Simulation summary

At the LAK on r²SCAN geometries level, an O atom (bonded to 1 In and 2 Ga; 2.82 Å from the defect) at an O vacancy with one H 4.2 Å away (charge -1; as H on metal; the missing O was bonded to 2 In and 2 Ga; the metals nearest to the vacant site are In at 1.6 Å, Zn at 1.8 Å, Ga at 1.9 Å, Ga at 3.1 Å and Ga at 3.6 Å) in amorphous oxide with a metal composition of In:Ga:Zn = 2:3:1 (remark: such values missed their lab check; a learned potential made the glass; it may ionize in a larger cell; metals trap two of the electrons, and in HSE06 such forms are almost never as stable as charge +1) shows an electric quadrupole coupling constant C_Q of the O-17 nucleus of 4.55 MHz.
According to r²SCAN, an O atom (bonded to 2 Ga and 2 Zn; 2.52 Å from the defect) at an O vacancy with one H 3.9 Å away (charge -1; as H on metal; the missing O was bonded to 1 Ga and 3 Zn; the metals nearest to the vacant site are Zn at 1.5 Å, Zn at 1.6 Å, Zn at 1.8 Å, Zn at 2.0 Å and Zn at 3.3 Å) in amorphous Ga-Zn-O with Ga:Zn = 1:2 (remark: such values missed their lab check; a learned potential made the glass; metals trap two of the electrons, and in HSE06 such forms are almost never as stable as charge +1) has an electric quadrupole coupling constant C_Q of the O-17 nucleus of -2.82 MHz and an electric field gradient asymmetry parameter of 0.57.
At the r²SCAN level, an O atom (bonded to 3 In and 1 Zn at 1.97 to 2.27 Å) in amorphous In-Zn-O with In:Zn = 2:1 (non-defective cell, melt-quench realization 4) (remark: such values missed their lab check; a learned potential made the glass) shows an electric quadrupole coupling constant C_Q of the O-17 nucleus of -2.15 MHz and an electric field gradient asymmetry parameter of 0.64.
At the r²SCAN level, an O atom (bonded to 3 Ga; 2.26 Å from the defect) at interstitial H (charge +1; as a hydroxyl; nearest metals Ga at 2.4 Å, Ga at 2.4 Å, Ga at 2.5 Å, Ga at 2.5 Å and Ga at 2.6 Å) in Ga2O3 in the amorphous phase (remark: such values missed their lab check; a learned potential made the glass) shows an electric quadrupole coupling constant C_Q of the O-17 nucleus of 5.13 MHz and an electric field gradient asymmetry parameter of 0.57.
According to r²SCAN, an O atom (bonded to 1 In and 3 Zn; 3.91 Å from the defect) at an O vacancy (charge +2; the missing O was bonded to 2 In and 1 Zn; nearest metals Zn at 2.2 Å, In at 2.6 Å, In at 2.6 Å, Zn at 2.9 Å and In at 3.1 Å) in amorphous In-Ga-Zn oxide (In:Ga:Zn = 3:1:2) (remark: such values missed their lab check; a learned potential made the glass) has an electric quadrupole coupling constant C_Q of the O-17 nucleus of 3.50 MHz and an electric field gradient asymmetry parameter of 0.83.
According to LAK on r²SCAN geometries, an O atom (bonded to 4 In; 2.84 Å from the defect) at an O vacancy holding two H (charge +2; as one H on metal and a hydroxyl; the missing O was bonded to 2 In and 1 Zn; nearest metals Zn at 1.8 Å, In at 2.2 Å, In at 2.5 Å, In at 3.4 Å and In at 3.4 Å) in amorphous In-Zn oxide (In:Zn = 5:1) (remark: such values missed their lab check; a learned potential made the glass) has an electric quadrupole coupling constant C_Q of the O-17 nucleus of 2.24 MHz.
At the r²SCAN level, an O atom (bonded to 3 Ga; 1.55 Å from the defect) at an O vacancy with two H 3.4 and 5.8 Å away (charge +2; as one H on metal and a hydroxyl; the missing O was bonded to 2 Ga and 1 Zn; the metals nearest to the vacant site are Ga at 1.7 Å, Ga at 2.0 Å, Zn at 2.2 Å, Ga at 3.3 Å and Zn at 3.4 Å) in amorphous Ga-Zn-O with Ga:Zn = 2:1 (remark: such values missed their lab check; a learned potential made the glass; includes a lasting rearrangement of the glass) shows an electric quadrupole coupling constant C_Q of the O-17 nucleus of 6.77 MHz and an electric field gradient asymmetry parameter of 0.02.
According to HSE06 on r²SCAN geometries, an O atom (bonded to 4 In; 3.97 Å from the defect) at interstitial H (charge +1; as a hydroxyl; nearest metals Ga at 2.5 Å, In at 2.5 Å, Ga at 2.7 Å, In at 2.7 Å and Ga at 3.0 Å) in amorphous In-Ga-O with In:Ga = 3:1 (remark: such values missed their lab check; a learned potential made the glass; includes a lasting rearrangement of the glass) has an electric quadrupole coupling constant C_Q of the O-17 nucleus of 2.51 MHz.
According to HSE06 on r²SCAN geometries, an O atom (bonded to 2 In, 1 Ga and 1 Zn; 3.72 Å from the defect) at interstitial H (charge -1; as a hydroxyl; nearest metals In at 2.5 Å, In at 2.5 Å, Zn at 2.9 Å, In at 2.9 Å and Zn at 3.0 Å) in amorphous oxide with a metal composition of In:Ga:Zn = 2:1:3 (remark: such values missed their lab check; a learned potential made the glass; metals trap two of the electrons, and in HSE06 such forms are almost never as stable as charge +1; includes a lasting rearrangement of the glass) has an electric quadrupole coupling constant C_Q of the O-17 nucleus of -2.43 MHz.
At the r²SCAN level, an O atom (bonded to 2 In and 1 Zn at 1.88 to 2.06 Å) in amorphous In-Ga-Zn oxide (In:Ga:Zn = 3:2:1) (defect-free, quenched sample 7) (remark: such values missed their lab check; a learned potential made the glass) shows an electric quadrupole coupling constant C_Q of the O-17 nucleus of 4.46 MHz and an electric field gradient asymmetry parameter of 0.39.
According to HSE06 on r²SCAN geometries, an O atom (bonded to 4 In at 2.09 to 2.35 Å) in amorphous In2O3 (defect-free, quenched sample 6) (remark: such values missed their lab check; a learned potential made the glass) has an electric quadrupole coupling constant C_Q of the O-17 nucleus of -1.89 MHz.
At the LAK on r²SCAN geometries level, an O atom (bonded to 1 Ga and 2 Zn; 2.67 Å from the defect) at an O vacancy with one H 2.7 Å away (charge -1; as H on metal; the missing O was bonded to 2 In and 1 Zn; the metals nearest to the vacant site are Zn at 1.7 Å, In at 1.7 Å, In at 2.3 Å, Zn at 3.2 Å and In at 3.3 Å) in low-density amorphous InGaZnO4 (5.53 g/cm³) (remark: such values missed their lab check; a learned potential made the glass; metals trap two of the electrons, and in HSE06 such forms are almost never as stable as charge +1) shows an electric quadrupole coupling constant C_Q of the O-17 nucleus of 4.77 MHz.
At the LAK on r²SCAN geometries level, an O atom (bonded to 2 In and 2 Zn; 3.12 Å from the defect) at two interstitial H from a split H2 (charge 0; as one H on metal and a hydroxyl; the metals nearest to either H are Zn at 1.7 Å, Zn at 1.7 Å, Zn at 2.3 Å, Zn at 2.4 Å and Zn at 2.6 Å) in amorphous In-Zn-O with In:Zn = 1:5 (remark: such values missed their lab check; a learned potential made the glass) shows an electric quadrupole coupling constant C_Q of the O-17 nucleus of 2.49 MHz.
At the r²SCAN level, an O atom (bonded to 3 In and 2 Zn; 3.21 Å from the defect) at an O vacancy holding one H (charge +1; as H on metal; the missing O was bonded to 1 In and 3 Zn; nearest metals Zn at 1.7 Å, Zn at 2.2 Å, In at 2.2 Å, Zn at 2.5 Å and Zn at 3.2 Å) in amorphous In-Zn-O with In:Zn = 1:3 (remark: such values missed their lab check; a learned potential made the glass) shows an electric quadrupole coupling constant C_Q of the O-17 nucleus of -2.33 MHz and an electric field gradient asymmetry parameter of 0.89.
At the r²SCAN level, an O atom (bonded to 2 In and 1 Zn; 3.92 Å from the defect) at an O vacancy with one H 3.9 Å away (charge -1; as H on metal; the missing O was bonded to 2 In and 1 Zn; the metals nearest to the vacant site are Ga at 1.1 Å, Zn at 1.8 Å, Zn at 2.0 Å, In at 3.3 Å and Zn at 3.4 Å) in amorphous oxide with a metal composition of In:Ga:Zn = 3:1:1 (remark: such values missed their lab check; a learned potential made the glass; it may ionize in a larger cell; metals trap two of the electrons, and in HSE06 such forms are almost never as stable as charge +1) shows an electric quadrupole coupling constant C_Q of the O-17 nucleus of 4.81 MHz and an electric field gradient asymmetry parameter of 0.47.
According to r²SCAN, an O atom (bonded to 2 In and 1 Ga; 3.06 Å from the defect) at an O vacancy (charge 0; the missing O was bonded to 2 In and 1 Ga; nearest metals In at 1.6 Å, Ga at 1.7 Å, In at 2.6 Å, In at 3.3 Å and In at 3.6 Å) in amorphous In-Ga-O with In:Ga = 2:1 (remark: such values missed their lab check; a learned potential made the glass) has an electric quadrupole coupling constant C_Q of the O-17 nucleus of 4.80 MHz and an electric field gradient asymmetry parameter of 0.67.